Simulation summary

optB86b-vdW gives the point defect Cd_{Cu} in Cu₂Sc₂Ba₃O₅S₂ (I4/mmm) (1 in 4) (remark: doubtful: the moment doesn't fit the electron count, so bands are partly filled on this k-mesh) a net spin moment of the cell of 0.750 μB and a largest spin moment on one atom of 0.130 μB.
r2SCAN+D3(BJ) gives the point defect As_{Se} (site 1 of 3) in MoSSe (P3m1) (8.33% As) (remark: doubtful: the moment doesn't fit the electron count, so bands are partly filled on this k-mesh) a net spin moment of the cell of 0.750 μB and a largest spin moment on one atom of 0.129 μB.
rVV10 gives I substituting for S (site 1 of 4) in SeS2 (P1) (6.25% I) a net spin moment of the cell of 1 μB and a largest spin moment on one atom of 0.301 μB.
r²SCAN predicts that the point defect V_{K}× in UK₂O₄ (I4/mmm) (35-atom cell) (remark: doubtful) has a net spin moment of the cell of 0.998 μB.
PBEsol gives the point defect Sb_{Hg} in HgCu₂SiS₄ (Pmn2₁) (1 in 4) a net spin moment of the cell of 0.926 μB and a largest spin moment on one atom of 0.239 μB.
rVV10 gives Ge substituting for Al (site 2 of 2) in InAlSb2 (R3m) (1 in 8) (remark: doubtful) a net spin moment of the cell of 0.261 μB and a largest spin moment on one atom of 0.033 μB.
mBEEF predicts that the point defect V_{Fe}× in FeMgLiO₃ (C2) (36-atom cell) has a net spin moment of the cell of 2 μB and a largest spin moment on one atom of 4.024 μB.
r2SCAN+rVV10 predicts that the point defect Br_{Te} (site 1 of 4) in MoTaSe₂Te₂ (P3m1) (1 in 12) (remark: doubtful) has a net spin moment of the cell of 4.848 μB and a largest spin moment on one atom of 0.485 μB.